Calculated properties

Within PBEsol, r-TiO2 (rutile phase) ((100) film clamped to the lattice of SnO2, space group Pnn2, the ideal rutile cell's axes) (remark: not checked against measurements; undoped rutile TiO2 comes out much too soft) is found to have an average a-axis polar displacement of titanium atoms of 0.000 Å, a mean polar displacement Δ_Ti along b of 0.000 Å and an average Ti polar off-centering along c of 0.313 Å.
gaseous AuCl(PH3) (name: chloro(phosphine)gold) was studied in CCSD(T)//ωB97X-D3(BJ) (remark: not checked against measurements), where its vertical ionisation energy (VIE) equals 9.63 eV, its adiabatic IE equals 9.54 eV and its vertical electron affinity equals 0.36 eV.
Tc_i in Si (in its lowest form at each charge) was studied in r2SCAN, where its acceptor ionization energy (0/−1) equals 0.65 eV, its linear pressure coefficient of ε(0/-1) − E_VBM equals -8 meV/GPa and its ∂(E_CBM − ε(0/-1))/∂P equals -10 meV/GPa.
Within RPBE-D3//r²SCAN+rVV10, AlMe2Cl adsorbed on hydroxylated wurtzite ZnO(0001), with 5.6 bridging OH per nm² (coverage 0.92 per nm², intact) (remark: not checked against measurements; the slab has an unscreened polarization field; counts from the monomer, though the vapour can be largely dimers; at best metastable, as a reacted form is lower in r2SCAN+rVV10; a bond of the surface opens) is found to have an Ead (negative values indicate attraction to the surface) of -2.91 eV.
the gas-phase ion-pair formation e⁻ + Ga(CH2SiMe3)Cl2 → GaCl2⁻ + CH2SiMe3⁺ (rearranged) + e⁻ was studied in ωB97M-V//ωB97X-D3(BJ) (remark: not checked against measurements), where its 0 K thermochemical threshold energy equals 6.53 eV.
Within a mean-field microkinetic model on r²SCAN+rVV10//rev-vdW-DF2 (worse than guessing on published processes), thermal Ru ALD on Ru(0001) (Ru(CH2CHCH2)2(COD)/purge/N2O/purge) (doses: 10 Pa for 2 s then 100 Pa for 10 s, with 5 s purges, cod: 1,5-cyclooctadiene) (remark: this model missed its lab check; the model has no sink for the precursor's carbon, so any that stays limits growth) is found to have an ALD window start temperature (temperature scan 50 to 400 °C) of 350 °C.
Within HSE06-D3(BJ)//r²SCAN+rVV10, the etch step *GaF + *N + HF(g) + H2O(g) → *GaF-F + *N-H + H2O(g) (HF splitting its H-F bond over GaF and N, with H2O as the proton's relay) on GaN(10-10), with one F on each top Ga and one H on each top N (0.99 nm² cell) (remark: not checked against measurements) is found to have an Ea from the adsorbed state of 2.51 eV, a transition-state energy relative to the separated reactants of 1.31 eV and a reverse activation energy from the adsorbed products of 0.15 eV.
Within HSE06, Cr_Si in low quartz (SiO2) (charge -2, spin 2, about C2 symmetry, nucleus: Cr with 4 O at 1.97 to 1.98 Å, part of the defect and with the most spin) (remark: transition-metal guests' couplings missed their lab check; the orbital term is left out, and may be large) is found to have a smallest-magnitude principal value of the ⁵³Cr hyperfine tensor of 11.6 MHz, a ⁵³Cr principal hyperfine coupling constant (intermediate in magnitude) of 26.5 MHz, a ⁵³Cr hyperfine tensor eigenvalue with the largest absolute value of 26.6 MHz and a core contribution to the hyperfine constant A_iso(⁵³Cr) of 50.9 MHz.